LaCuOTe (P4/nmm) by vdW-DF2 -> E_form -2.1 eV/atom
BeZnO2 (I-42d) by HSE -> E_form -2.2 eV/atom
Sr2OPo (P4/nmm) by GGA-PBEsol -> E_form -2.2 eV/atom
HgZn₃Te₂S₂ (Cm) by HSE -> E_form -0.6 eV/atom
Ga₅As₄Sb (R3m) by WC -> E_form -0.3 eV/atom
gallium aluminum arsenide (GaAl₃As₄) (P2/m) by GGA-PBEsol -> E_form -0.2 eV/atom
intermetallic La₄RuIrAg₂ (Pm) by BEEF-vdW -> E_form -0.5 eV/atom
andalusite (Al₂SiO₅) by r²SCAN -> E_form -3.2 eV/atom [measured: formation enthalpy -3.3576 eV/atom (andalusite, 298 K)]
BaAuAl6 (P4/mmm) by BLYP (remark: doubtful: it includes the strain energy of another functional's geometry) -> E_form -0.4 eV/atom
Na₂SnTeO₆ (R3̄) by TPSS (remark: doubtful: it includes the strain energy of another functional's geometry) -> E_form -1.5 eV/atom
Ti₄CdC₂P (P6̄m2) by PET-OMat-S (machine-learned potential) -> E_form -0.8 eV/atom
potassium sodium selenide (KNa₃Se₂) (P4̄m2) by AM05 -> E_form -1.1 eV/atom
AuBiOSe (Cmme) by GGA-PBEsol -> E_form -0.6 eV/atom
yttrium gallium copper oxide (Y₂GaCu₃O₆) (C2/m) by HSE -> E_form -2.2 eV/atom
Ga₃Al₂N₄As (R3m) by TPSS (remark: doubtful: it includes the strain energy of another functional's geometry) -> E_form -0.7 eV/atom
AlIn₃P₃As (Pm) by r²SCAN -> E_form -0.4 eV/atom
Ga₂AlNP₂ (I4̄m2) by GGA-PBEsol -> E_form -0.3 eV/atom
hafnium niobium phosphide (HfNb₃P₄) (Pm3̄m) by LDA -> E_form -0.8 eV/atom
LiBaBO₃ (C2/m) by GGA-PBEsol -> E_form -2.6 eV/atom
intermetallic ScCu₄Al (F4̄3m) by SevenNet-0 (machine-learned potential) -> E_form -0.3 eV/atom
intermetallic W₂MoPt (Pmmm) by r²SCAN -> E_form 0.1 eV/atom
iridium platinum silicide (IrPt₃Si₈) (Pm3̄m) by r2SCAN+rVV10 -> E_form -0.5 eV/atom
AlB₃P₃As (Pm) by r2SCAN+rVV10 (remark: doubtful: it includes the strain energy of another functional's geometry) -> E_form -0.2 eV/atom
Cs₂PdH₃Cl (Amm2) by HSE -> E_form -0.7 eV/atom
intermetallic MgAg₂Sn (P4/mmm) by LDA -> E_form -0.1 eV/atom
intermetallic Ti₂Pd₃ (C2/m) by r²SCAN -> E_form -0.6 eV/atom
PdO₂F (C222₁) by LDA (remark: doubtful: it includes the strain energy of another functional's geometry) -> E_form -0.7 eV/atom
scandium germanide (Sc₂Ge) (P4/nmm) by HSE -> E_form -0.8 eV/atom
CuSe₂O₅ (C2/c) by rVV10 (remark: not the ground state) -> E_form -0.8 eV/atom
silver indium telluride (AgInTe₂) (R3m) by PET-OMAD-S (machine-learned potential) -> E_form -0.2 eV/atom [measured: AgInTe2 (I-42d): formation enthalpy -123 kJ/mol]
InBSb₂ (R3m) by r²SCAN -> E_form 0.3 eV/atom
In2Al5As6P (R3m) by r²SCAN -> E_form -0.6 eV/atom